HSE06 on r²SCAN geometries predicts that an In atom (bonded to 6 O; 3.12 Å from the defect) at interstitial H (charge +1; as a hydroxyl; nearest metals In at 2.5 Å, In at 2.7 Å, Ga at 2.7 Å, In at 2.7 Å and In at 2.9 Å) in amorphous In-Ga-O with In:Ga = 2:1 (remark: such values missed their lab check, which had only other elements; a learned potential made the glass) has a ¹¹⁵In C_Q of -196 MHz.
HSE06 on r²SCAN geometries predicts that a Ga atom (bonded to 5 O; 2.45 Å from the defect) at an O vacancy holding two H (charge +2; as one H on metal and a hydroxyl; the missing O was bonded to 1 In, 1 Ga and 2 Zn; nearest metals Zn at 1.9 Å, Zn at 2.0 Å, Ga at 2.2 Å, In at 2.4 Å and Ga at 3.5 Å) in In-Ga-Zn oxide (amorphous, 1:4:1 metal atomic ratio) (remark: such values missed their lab check; a learned potential made the glass; the structure isn't a minimum in HSE06) has a NQCC C_Q for Ga-71 of 20.4 MHz.
LAK on r²SCAN geometries gives a Ga atom (neighbours O at 1.88, 1.93, 1.93 and 1.94 Å; H at 1.68 Å; nearest metal Ga at 3.05 Å; 1.68 Å from the defect) at an O vacancy holding one H (charge -1; as H on metal; the missing O was bonded to 1 In, 2 Ga and 1 Zn; nearest metals Zn at 1.9 Å, Ga at 1.9 Å, In at 2.5 Å, Ga at 2.9 Å and Ga at 3.1 Å) in amorphous InGaZnO4 (a-InGaZnO4) (remark: such values missed their lab check; a learned potential made the glass; it may ionize in a larger cell; metals trap two of the electrons, and in HSE06 such forms are almost never as stable as charge +1; includes a lasting rearrangement of the glass) a NQCC C_Q for Ga-71 of 16.2 MHz and an asymmetry parameter η of the electric field gradient tensor of 0.02.
HSE06 predicts that an interstitial Ar atom in trigonal Te (atoms exchanged with reservoirs of the pure elements) (remark: an unsure finite-size correction; a lower state may be missing; not checked against measurements) has a formation energy (EF = Eg/2) of 2.71 eV, a ground-state defect charge for EF − EV = Eg/2 of 0.00 e and a formation energy at the VBM for charge state 0 of 2.71 eV.
HSE06-D3(BJ) on r²SCAN+rVV10 geometries predicts that polar α-In2Se3-type monolayer Ga2S3 carrying a GaSe-type AlS monolayer on top (supercell of 1×1 on 1×1, strained polar layer, polarization toward the GaSe-type AlS that contacts its fourfold-coordinated face) (remark: not checked against measurements) has an electrostatic potential difference (top vacuum minus bottom vacuum) of 1.692 V.
r²SCAN+rVV10 gives the etch step (*As)2(*AsF)GaF → the surface without it + GaF(g) (GaF leaving; once the site has reacted with 1 F2) on clean (110) facet of GaAs (1.35 nm² supercell) a zero-point contribution to the reaction energy, to separated products of -0.06 eV.
TASK predicts that As on Ga's site near the interface of Al2O3 on As-terminated GaAs(001) (2.5 Å into the GaAs from interface 2, the lower As-terminated (001) face of GaAs against Al2O3, at a site bonded to 4 As) (remark: one site in one model; one charge is only metastable; the same calculation in HSE06 missed its lab check) has a Fermi level position above the GaAs VBM where the stable charge state changes between +2 and +1 of -0.03 eV, a Fermi level position above the GaAs VBM where the stable charge state changes between +2 and 0 of -0.10 eV and a Fermi level position above the GaAs VBM where the stable charge state changes between +1 and 0 of -0.17 eV.
r2SCAN predicts that a Si–Si defect pair (Si_C–Si_C) in 4H-SiC (lowest formation energy configuration for each q) (remark: not checked against measurements) has a (+2/+1) defect level above the top of the valence band of 0.48 eV, a rate of change with pressure of ET − EV for the (+2/+1) level of 13 meV/GPa and a ∂(E_CBM − ε(+2/+1))/∂P of -11 meV/GPa.
HSE06 ΔSCF on r²SCAN+rVV10 geometries predicts that a surface O atom (bonded to H and 3 Zn; level with the adsorbate-free surface's top heavy atom) beside the adsorbed product of the step N2H4 → NHNH2* + H* (N2H4 dissociates at a bond to H) on bare wurtzite ZnO(10-10) (coverage 0.75 per nm²) (remark: the product may have lower forms) has an O 1s core ionization energy (relative to the vacuum level of the surface with no adsorbate, calibrated using one experimental peak) of 537.22 eV and an O 1s binding energy shift relative to the substrate peak of 1.85 eV.
r²SCAN+rVV10 predicts that ZrO2 + 9.38 at.% Sc + 9.38 at.% V (cation basis), orthorhombic Pbca, antipolar (zero stress, one Zr26Sc3V3O64 special quasirandom structure (SQS)) has an effective coordination number of scandium of 6.7, a mean bond length at Sc sites of 2.158 Å, an effective coordination number of zirconium of 6.8, a mean bond length at Zr sites of 2.141 Å, an effective coordination number of vanadium of 5.0 and a mean bond length at V sites of 1.890 Å.
PBEsol on HSE06 geometries gives a C–Zr defect pair (C_N–Zr_Al) in Al1 N1 (charge -1, spin 1/2, about Cs symmetry, nucleus: C with 3 Al at 1.89 to 1.91 Å and 1 Zr at 2.14 Å, part of the defect, 2.14 Å from the atom with the most spin) a Voronoi spin population of the atom of 0.025 electrons.
r²SCAN+rVV10 gives Al substituting for Si at the coincidence interface of tetragonal MoSi2(110) with bilayer graphene (ground-state site, one solute per 0.71 nm², 4:13 surface-cell ratio, relative rotation 13.9°, graphene under 2.1% and 1.8% strain) (remark: an idealized interface, with no sites tried inside the graphene) a minimum Al-Si distance from the solute of 2.55 Å, a minimum Al-Mo distance from the solute of 2.67 Å, a minimum Al-C distance from the solute of 3.29 Å, an Al solute charge from Bader analysis of 1.81 e and an aluminum solute atomic volume from Voronoi analysis of 16.7 Å^3.
LAK on r²SCAN geometries gives GaP:Cd (F-43m, N_Cd = 3.9×10²⁰ cm⁻³, 1.56% of Ga sites) (regularly spaced neutral dopants, constrained to the pristine r2SCAN cell, no SO coupling) (remark: the same calculation in HSE06 missed its lab check) a m_opt (pristine host, rigid-band model, equal hole density) of 0.473 m₀ and an unscreened intraband plasma energy ħω_p of the dopant-free host with the Fermi level rigidly shifted to the same hole density of 1.06 eV.
LAK on r²SCAN geometries predicts that a Zn atom (bonded to 4 O; 3.98 Å from the defect) at interstitial H (charge -1; as a hydroxyl; nearest metals Zn at 2.4 Å, Zn at 2.5 Å, Ga at 2.5 Å, In at 2.8 Å and Ga at 3.0 Å) in amorphous In-Ga-Zn oxide (In:Ga:Zn = 2:1:3) (remark: such values missed their lab check; a learned potential made the glass; metals trap two of the electrons, and in HSE06 such forms are almost never as stable as charge +1; includes a lasting rearrangement of the glass) has a ⁶⁷Zn NMR quadrupolar coupling parameter C_Q of 30.2 MHz.
rev-vdW-DF2 gives the elementary step Co(CO)3(NO)* → Co(CO)2(NO)* + CO* on CoSi(100) (Co/Si termination) precovered with 4.3 I per nm² (1.17 nm² surface supercell) (remark: this method missed its lab check on clean surfaces' barriers; the surface itself rearranges; an adsorbed state may be short-lived; the barrier may be far too high, as the top wasn't joined to the reactant; no saddle, as the path falls straight to the products) a top of the proposed energy profile, referenced to the adsorbed reactant of 0.69 eV.
rev-vdW-DF2 predicts that Ti(C6H6)2 adsorbed on Si-terminated C54-TiSi2(111) precovered with 8.8 Si per nm² (1.82 nm² cell) (remark: the search may have missed a lower arrangement of the layer) has a net adsorbate charge (Bader partitioning of the electron density) of 0.66 e, an adsorption-induced work function change of -1.41 eV and a highest-frequency harmonic mode of the adsorbate of 3127 1/cm.
B2GP-PLYP-D3(BJ)//ωB97X-D3(BJ) gives the gas-phase dissociative ionization e⁻ + Nb(O)H(OiPr)2 → NbO(OiPr)2 + H⁺ + 2 e⁻ (remark: not checked against measurements) a 0 K thermochemical limit for the reaction of 16.71 eV.
PBEsol at r²SCAN's lattice gives a Ge–O defect pair (Ge_Y–O_i) in cubic Y2O3 (Ia-3) (charge +2, C1 symmetry, local vibrational mode: the only one found about its light atoms, mainly a stretch of O-O) (remark: its lab check passed, but had no case like this) an ω_harm of 944 1/cm.
r²SCAN+rVV10 gives the etch step HF(g) → F (on 1 La) + H (on 1 O) (HF splitting its H-F bond, starting over La and O) on bare hexagonal La2O3(0001) (1.20 nm² cell) (remark: charges from the smooth valence density) a total Bader charge of the gas-derived atoms in the adsorbed product state of -0.12 e.
HSE06-D3(BJ)//r²SCAN+rVV10 gives the reaction Si2H5* → SiH(SiH3)* + H* (decomposition of an adsorbed fragment; the group's H moves to a surface Ge atom that is bonded to its site, and its Si atom bonds to a surface Ge atom that is bonded to its site) at neighbouring atoms of two dimers in one row (Ge-Si2H5 and Ge-H) on otherwise clean Ge(001)-2×1 (2.56 nm² cell) (remark: not checked against measurements; a state with two lone dangling bonds may have a lower, spin-polarized form) an E_rxn of 0.14 eV.
RPBE ΔSCF on r²SCAN+rVV10 geometries gives a Ru atom (bonded to 8 C, and to W of the surface) of intact adsorbed RuCpEt(CO)2 on bare W(110) (coverage 0.88 per nm²) (remark: not checked against measurements; less sure for a transition metal in a compound) a core-level Ru 3d5/2 binding-energy shift (relative to Ru bonded to 8 C in gaseous RuCpEt(CO)2, after adding the adsorbate-free surface's work function) of -1.83 eV.
LAK on r²SCAN geometries predicts that an O atom (bonded to 2 Ga and 1 Zn; 3.97 Å from the defect) at an O vacancy (charge +2; the missing O was bonded to 2 Ga and 2 Zn; nearest metals Ga at 2.2 Å, Ga at 2.4 Å, Zn at 2.5 Å, Zn at 2.8 Å and Ga at 3.4 Å) in amorphous Ga-Zn-O with Ga:Zn = 5:1 (remark: such values missed their lab check; a learned potential made the glass) has a ¹⁷O quadrupole coupling C_Q (eQV_zz/h) of 4.85 MHz.
optB86b-vdW on r²SCAN geometries predicts that a K-on-Ni substitution in Al1 Ni1 (Pm-3m) (remark: not checked against measurements; may not be converged with the cell's size) has a solution energy of K relative to bulk K and bulk Ni of 6.39 eV.
RPBE//rev-vdW-DF2 predicts that formation of cyclo[CCH(O)CH2CH2CCHCHCH2]* and H* from cyclo[CCH(O)CH2CH2CCHCH2CH2]* on the Rh(100) facet (remark: the path may rise further; only an estimate, as no saddle converged) has an Ea from the adsorbed reactant of 0.30 eV.
PW6B95-D3(BJ)//ωB97X-D3(BJ) gives the reactant complex of the gas-phase abstraction IrH(PF3)4 + Cl → Ir(PF3)4 + HCl (doublet) (remark: not checked against measurements; strong spin-orbit coupling is left out) an enthalpy relative to the separated reactants at 298 K of -116.1 kJ mol⁻¹.
HSE06-D3(BJ)//r²SCAN+rVV10 predicts that the etch reaction ScF3(s) + 3 H2O(g) → Sc(OH)3(g) + 3 HF(g) of solid ScF3 (Pm-3m) (remark: only r2SCAN+rVV10 has a lab check's verdict) has an overall reaction energy, normalized per atom removed of 5.51 eV.
HSE06 on r²SCAN+rVV10 geometries predicts that polar orthorhombic (Pca21) Hf0.75Zr0.25O2 with Mg on 3.12% of the cation sites and compensating vacancies on 1.56% of the O sites (stress-free, one quasi-random Hf23Zr8MgO63 cell, uniform polarization reversal with the polar and spacer layers swapping roles) (remark: another path to the same state is lower) has a calculated band gap (at the transition state) of 5.38 eV.
HSE06 on r²SCAN geometries predicts that an O atom (bonded to 2 In and 2 Zn; 2.79 Å from the defect) at an O vacancy with one H 3.6 Å away (charge -1; as H on metal; the missing O was bonded to 2 In and 2 Zn; the metals nearest to the vacant site are In at 1.8 Å, In at 2.1 Å, Zn at 2.3 Å, Zn at 2.4 Å and In at 3.5 Å) in amorphous In-Ga-Zn oxide (In:Ga:Zn = 1:1:4) (remark: such values missed their lab check; a learned potential made the glass; it may ionize in a larger cell; metals trap two of the electrons, and in HSE06 such forms are almost never as stable as charge +1; the sign means little, as η is near 1) has a ¹⁷O quadrupole coupling C_Q (eQV_zz/h) of 3.69 MHz.
PBEsol on HSE06 geometries gives a Tc-on-Zr substitution in monoclinic ZrO2 (P21/c) (Q = -1, S = 1, ~C1) a net unpaired spin on all oxygen atoms combined of 0.34 electrons, a net unpaired spin on all technetium atoms combined of 1.62 electrons and a net unpaired spin on all zirconium atoms combined of 0.03 electrons.
PBEsol ΔSCF on HSE06 geometries gives a Hf atom (bonded to 6 O at 1.93 to 2.52 Å; 2.4 Å from the defect's centre; 1.4 Å into the orthorhombic Hf0.5Zr0.5O2 from the interface) at an O vacancy (charge +2; 0.4 Å into the orthorhombic Hf0.5Zr0.5O2 from the interface) in a stack of Hf0.5Zr0.5O2 (orthorhombic, (100) orientation) on SiO2 (amorphous) (remark: atoms' shifts narrowly missed their lab check; one small model of the interface; the alloy is an ordered stand-in; the frozen core made Hf's shifts 21% too large in test molecules; not converged with the cell's size) a hafnium 4f binding-energy shift relative to the mean line inside defect-free orthorhombic Hf0.5Zr0.5O2 of 0.17 eV and a Hf 4f shift, initial-state part, relative to the mean line inside the defect-free orthorhombic Hf0.5Zr0.5O2 of 0.02 eV.
DD-r²SCAN gives a N–Si defect pair (N_O–Si_Hf) in Hf1 O4 Si1 (I41/amd) (lowest formation energy configuration for each q) (remark: not checked against measurements) a (+1/0) defect level above the top of the valence band of 2.92 eV, a rate of change with pressure of ET − EV for the (+1/0) level of -4 meV/GPa and a ∂(E_CBM − ε(+1/0))/∂P of 28 meV/GPa.
ωB97M-V/C-PCM//B3LYP-D4 gives the breaking of the Ge-Si bond in a cluster model of SiGe, GeH2(SiH3)-SiH3, on reaction with HF in the aqueous phase (with 1 more explicit water and 1 M etchant, direct path bypassing any adduct) (remark: this method missed its lab check) a ΔG of the reactant complex vs. separated reactants (25 °C) of 37.7 kJ mol⁻¹, a free energy at 25 °C of the bond-cleaved intermediate with a new group on the centre, relative to the isolated reactants of 248.2 kJ mol⁻¹, a Gibbs free energy change from the isolated reactants to the second transition state (hydrogen transfer) at 25 °C of 257.1 kJ mol⁻¹ and a G(product complex) − G(separated reactants) at 25 °C of 12.7 kJ mol⁻¹.